First-principles data

1. C3Mo2N4Ti5 (Imm2), (100) in-plane biaxial strain of +3%, no out-of-plane cell relaxation: DFT-PBEsol ⟨dNN⟩ 2.137 Å, shortest C nearest-neighbour distance 2.102 Å, d_max from C to its first coordination shell 2.230 Å
2. NaPdSi2 (Cmcm): DFT-r2SCAN DOS near EF (about ±0.2 eV) 0.438 states/eV per atom
3. WMoN2 (C2/m), +0.5% uniaxial strain along [010]: DFT-PBE (remark: doubtful: the average over energy may be far from the value at the Fermi level itself, and can even change the other way) DOS near EF (about ±0.4 eV) 0.459 states/eV per atom
4. As7B6In (Fmm2): PBE+D3(BJ) average volume per atom 19.0 Å^3/atom
5. AlN3ScY (I4mm), pressurized to 12 GPa: CHGNet 0.3.0+D3(BJ) (machine-learned potential) average volume per atom 11.0 Å^3/atom
6. AgIn3 (Cmmm): SevenNet-l3i5 (machine-learned potential) (remark: doubtful: it relaxed to a cell whose proportions differ from the given one's by over 8%) average volume per atom 25.1 Å^3/atom
7. Ni2NF (P-4m2): DFT-PBEsol average volume per atom 10.0 Å^3/atom
8. GeMgO8V2 (Amm2): DFT-PBE direction-averaged hole mass mh (harmonic mean) 1.675 m_e